Simulation summary

Y2Pd3PtSi4 in P-4m2 was studied in r2SCAN meta-GGA, where its platinum electric field gradient (V$_{zz}$) equals -9.70 ×10²¹ V/m² and its asymmetry parameter of the electric field gradient at Pt equals 0.00.

Within r2SCAN meta-GGA, intermetallic PdPt$_2$Bi in Imma is found to have a platinum electric field gradient (V$_{zz}$) of -18.5 ×10²¹ V/m² and an asymmetry parameter of the electric field gradient at Pt of 0.69.

LaCuAu in P-6m2 was studied in r2SCAN meta-GGA, where its lanthanum electric field gradient (V$_{zz}$) equals -0.94 ×10²¹ V/m², its La quadrupolar coupling magnitude equals 4.69 MHz and its highest ν$_{NQR}$(La) equals 1.01 MHz.

intermetallic Nb$_2$PtZn in Pmmm was studied in r2SCAN meta-GGA, where its platinum electric field gradient (V$_{zz}$) equals -12.7 ×10²¹ V/m² and its asymmetry parameter of the electric field gradient at Pt equals 0.76.